Calculated properties

vdW-DF-C09 run on 4H-Ge [P63/mmc, No. 194], (0001) surface, H-capped slab of thickness 13.1 Å (remark: doubtful: it includes the strain energy of another functional's geometry) finished: surface energy relative to the bulk and H2 molecules = 0.331 J/m²
PET-MAD-S 1.6+D3(BJ) (machine-learned potential) run on 3C-SiC, (110) surface, H-capped slab of thickness 15.4 Å finished: surface energy relative to the bulk and H2 molecules = 0.285 J/m²
PET-OMAD-S (machine-learned potential) run on SnSi2Ge3 [P3m1, No. 156], (11-20) surface, H-capped slab of thickness 6.1 Å finished: surface energy relative to the bulk and H2 molecules = 0.217 J/m²
DFT (r2SCAN) run on SiGe [C2/m], (100) surface, 12.8 Å film, hydrogen-capped (remark: doubtful: it includes the strain energy of another functional's geometry) finished: surface energy relative to the bulk and H2 molecules = 0.227 J/m²
DFT (PBE) run on zinc blende SnC [F-43m, No. 216], (110) surface, H-capped slab of thickness 7.2 Å finished: surface energy relative to the bulk and H2 molecules = -0.237 J/m²
PET-OMat-S (machine-learned potential) run on Si2GeSn [P3m1, No. 156], (11-20) surface, H-capped slab of thickness 6.2 Å finished: surface energy relative to the bulk and H2 molecules = 0.140 J/m²
PBE+D3 run on hexagonal diamond Sn [P63/mmc], (10-10) surface, 8.0 Å film, hydrogen-capped (remark: doubtful: it includes the strain energy of another functional's geometry) finished: surface energy relative to the bulk and H2 molecules = 0.513 J/m²
SCAN run on diamond cubic Si [Fd-3m], (111) surface, 18.8 Å film, hydrogen-capped finished: surface energy relative to the bulk and H2 molecules = 0.114 J/m²
PET-OMat-S (machine-learned potential) run on GeSi2 [C2/c, No. 15], (001) surface, H-capped slab of thickness 9.7 Å finished: surface energy relative to the bulk and H2 molecules = 0.104 J/m²
PET-OMAD-S (machine-learned potential) run on lonsdaleite (C) [P63/mmc], (10-11) surface, 8.7 Å film, hydrogen-capped finished: surface energy relative to the bulk and H2 molecules = -0.997 J/m²
DFT (PBEsol) run on SiSn [Cm], (010) surface, 4.2 Å film, hydrogen-capped finished: surface energy relative to the bulk and H2 molecules = 0.264 J/m²
LAK run on SnSi5 [Imm2], (010) surface, 11.9 Å film, hydrogen-capped (remark: doubtful: it includes the strain energy of another functional's geometry) finished: surface energy relative to the bulk and H2 molecules = 0.051 J/m²
DFT-LDA run on SnGe [P63mc, No. 186], (10-10) surface, H-capped slab of thickness 11.2 Å (remark: doubtful: it includes the strain energy of another functional's geometry) finished: surface energy relative to the bulk and H2 molecules = 0.339 J/m²